Calculations on ZnCd2F2Br4 in Immm with r2SCAN yield a theoretical density of 4.330 g cm⁻³ and an average distance from each atom to its closest neighbor of 2.349 Å.